We ran MACE-MPA-0+D3(BJ) (machine-learned potential) on BiSbSTe2 (space group C2/m) and found that its compression modulus is 33 GPa.
When Al4SbAs3 (space group P-43m) is calculated with GGA-PBE, the compression modulus is 62 GPa.
When Nb3W3C5 (space group Cm) is calculated with PET-MAD-S 1.6 (machine-learned potential), the compression modulus is 246 GPa.
When ZnHg3S2Te2 (space group P3m1) is calculated with SevenNet-0 (machine-learned potential), the compression modulus is 40 GPa.
When H4MgCdO4 (space group C2/m) is calculated with SevenNet-0+D3(BJ) (machine-learned potential), the compression modulus is 54 GPa.
We ran PET-OMat-S (machine-learned potential) on AuIn4 (space group Ccce) and found that its compression modulus is 43 GPa.
When ScYO3 (space group R32) is calculated with GGA-PBEsol, the compression modulus is 164 GPa.
When CsMoFeP2 (space group I-4m2) is calculated with PET-OMat-S (machine-learned potential), the compression modulus is 36 GPa.
We ran MACE-MPA-0+D3(BJ) (machine-learned potential) on LaOI (space group P4/nmm) and found that its compression modulus is 37 GPa.
We ran rigid-ion Morse (force field) on BaSr3Sn4O12 (space group Im-3m) and found that its compression modulus is 155 GPa.
When MnFe3Co4B4 (space group Amm2) is calculated with PET-OMat-S (machine-learned potential), the compression modulus is 208 GPa.
We ran GGA-PBE on Sn3SiGe3C (space group R3m) and found that its compression modulus is 61 GPa.